Computed values

crystal  system  method  remark  result
gas-phase ligand-exchange reaction SiHF₃ + SiH₄ → SiH₂F₂ + SiH₃F  -  transition-state theory with Eckart tunneling on CCSD(T)//ωB97X-D3(BJ)  not checked against measurements  log10 of the rate constant in cm³ molecule⁻¹ s⁻¹ (100 °C, high-pressure limit) -39.5; log10 of the rate constant in cm³ molecule⁻¹ s⁻¹ (200 °C, high-pressure limit) -33.8; log10 of the rate constant in cm³ molecule⁻¹ s⁻¹ (300 °C, high-pressure limit) -30.1; log10 of the rate constant in cm³ molecule⁻¹ s⁻¹ (400 °C, high-pressure limit) -27.5
gas-phase reaction Rh(Me-amd)(CO) + HF → RhH(Me-amd)F(CO)  Me-amd: N,N'-dimethylacetamidinate  transition-state theory with Eckart tunneling on r2SCAN-D4//ωB97X-D3(BJ)  the same calculation in ωB97M-V missed its lab check on rates; may be far slower at low pressure  log10 of the rate constant in cm³ molecule⁻¹ s⁻¹ (100 °C, high-pressure limit) -10.3; log10 of the rate constant in cm³ molecule⁻¹ s⁻¹ (200 °C, high-pressure limit) -10.9; log10 of the rate constant in cm³ molecule⁻¹ s⁻¹ (300 °C, high-pressure limit) -11.2; log10 of the rate constant in cm³ molecule⁻¹ s⁻¹ (400 °C, high-pressure limit) -11.5
protonolysis reaction WCl₆ + CH₃C(O)OH → W(CH₃C(O)O)Cl₅ + HCl in the gas phase  -  transition-state theory with Eckart tunneling on r2SCAN-D4//ωB97X-D3(BJ)  the same calculation in ωB97M-V missed its lab check on rates; part of the path wasn't followed, so the barrier may be higher  log10 of the rate constant in cm³ molecule⁻¹ s⁻¹ (100 °C, high-pressure limit) -26.0; log10 of the rate constant in cm³ molecule⁻¹ s⁻¹ (200 °C, high-pressure limit) -23.6; log10 of the rate constant in cm³ molecule⁻¹ s⁻¹ (300 °C, high-pressure limit) -22.0; log10 of the rate constant in cm³ molecule⁻¹ s⁻¹ (400 °C, high-pressure limit) -20.8
the gas-phase addition RuOF4 + HF → Ru(OH)F5  -  transition-state theory with Eckart tunneling on r2SCAN-D4//ωB97X-D3(BJ)  not checked against measurements; spin-contaminated; needs a change of spin, so may be far slower; another path, which needs no crossing of spins, may set the rate; may be far slower at low pressure  log10 of the rate constant in cm³ molecule⁻¹ s⁻¹ (100 °C, triplet path, high-pressure limit) -24.2; log10 of the rate constant in cm³ molecule⁻¹ s⁻¹ (200 °C, triplet path, high-pressure limit) -21.7; log10 of the rate constant in cm³ molecule⁻¹ s⁻¹ (300 °C, triplet path, high-pressure limit) -20.0; log10 of the rate constant in cm³ molecule⁻¹ s⁻¹ (400 °C, triplet path, high-pressure limit) -18.7
SiH₃N(CH₃)₂(g) + H₂O₂(g) → SiH₂(N(CH₃)₂)(OOH)(g) + H₂(g)  -  transition-state theory with Eckart tunneling on r2SCAN-D4//ωB97X-D3(BJ)  the same calculation in ωB97M-V missed its lab check on rates  log10 of the rate constant in cm³ molecule⁻¹ s⁻¹ (100 °C, high-pressure limit) -29.3; log10 of the rate constant in cm³ molecule⁻¹ s⁻¹ (200 °C, high-pressure limit) -26.2; log10 of the rate constant in cm³ molecule⁻¹ s⁻¹ (300 °C, high-pressure limit) -24.2; log10 of the rate constant in cm³ molecule⁻¹ s⁻¹ (400 °C, high-pressure limit) -22.7
gas-phase oxidative addition of SiH₂Cl₂ to Rh(Me-amd)(CO)₂, giving Rh(Me-amd)(SiH₂Cl)Cl(CO)₂  Me-amd: N,N'-dimethylacetamidinate  transition-state theory with Eckart tunneling on r2SCAN-D4//ωB97X-D3(BJ)  the same calculation in ωB97M-V missed its lab check on rates; a lower saddle may exist; may be far slower at low pressure  log10 of the rate constant in cm³ molecule⁻¹ s⁻¹ (100 °C, high-pressure limit) -25.3; log10 of the rate constant in cm³ molecule⁻¹ s⁻¹ (200 °C, high-pressure limit) -23.2; log10 of the rate constant in cm³ molecule⁻¹ s⁻¹ (300 °C, high-pressure limit) -21.9; log10 of the rate constant in cm³ molecule⁻¹ s⁻¹ (400 °C, high-pressure limit) -20.9
MoOCl₃(g) + (CH₃)₃CNH₂(g) → MoO((CH₃)₃CNH)Cl₂(g) + HCl(g)  -  transition-state theory with Eckart tunneling on ωB97M-V//ωB97X-D3(BJ)  this method missed its lab check on rates; the pair may be trapped as a complex  log10 of the rate constant in cm³ molecule⁻¹ s⁻¹ (100 °C, high-pressure limit) -19.0; log10 of the rate constant in cm³ molecule⁻¹ s⁻¹ (200 °C, high-pressure limit) -18.3; log10 of the rate constant in cm³ molecule⁻¹ s⁻¹ (300 °C, high-pressure limit) -17.9; log10 of the rate constant in cm³ molecule⁻¹ s⁻¹ (400 °C, high-pressure limit) -17.5
the gas-phase ligand exchange MoH(O)2Cl + SiH4 → MoH2(O)2 + SiH3Cl  -  transition-state theory with Eckart tunneling on CCSD(T)//ωB97X-D3(BJ)  not checked against measurements; its basis overbinds saddles with such heavy atoms, so the barrier is probably too low  log10 of the rate constant in cm³ molecule⁻¹ s⁻¹ (100 °C, high-pressure limit) -25.6; log10 of the rate constant in cm³ molecule⁻¹ s⁻¹ (200 °C, high-pressure limit) -23.0; log10 of the rate constant in cm³ molecule⁻¹ s⁻¹ (300 °C, high-pressure limit) -21.3; log10 of the rate constant in cm³ molecule⁻¹ s⁻¹ (400 °C, high-pressure limit) -20.1